Calculated properties

DD-PBE0 on HSE06 geometries run on elemental silicon-I, Mn_i defect, charge +2, spin 5/2, about Td symmetry, nucleus: Si with 4 Si at 2.36 to 2.43 Å and 1 Mn at 2.77 Å, 2.77 Å from the atom with the most spin, mean of 6 alike (remark: the isotropic part lacks core polarization) finished: isotropic ²⁹Si hyperfine coupling a = -3.17 MHz, axial ²⁹Si hyperfine coupling b (A∥ = a + 2b) = -1.30 MHz
HSE06-D3(BJ)//r2SCAN+rVV10 run on 5-coordinate surface site on α-AlF3(01-12), reaction Al* + 3 F* + Hacac(g) → Al vacancy + AlF2(acac)(g) + HF(g) at a top Al atom (originally bonded to 5 F), 1.92 nm² cell (remark: r2SCAN+rVV10 missed its lab check on which materials etch) finished: overall reaction energy per atom removed = 4.04 eV
r2SCAN+rVV10 run on sphalerite-type GaN with Mg and Hf occupying 8.33% and 8.33% of the cation sublattice, respectively, stress-free, one quasi-random Ga40Mg4Hf4N48 cell finished: effective coordination number of Ga = 4.0, mean bond length of Ga = 1.951 Å, effective coordination number of Hf = 4.0, mean bond length of Hf = 2.034 Å, effective coordination number of Mg = 4.0, mean bond length of Mg = 2.050 Å
TASK on r2SCAN geometries run on InP (F-43m) with Ge on 6.25% of the P sites (1.2×10²¹ cm⁻³), periodic array of neutral dopants, at the undoped r2SCAN+rVV10 lattice, no spin-orbit coupling (remark: the same calculation in HSE06 missed its lab check) finished: rise of the absorption edge (undoped host with as many holes in rigid bands) = 0.502 eV, optical effective mass (undoped host with as many holes in rigid bands) = 0.520 m_e, unscreened plasma energy (undoped host with as many holes in rigid bands) = 1.80 eV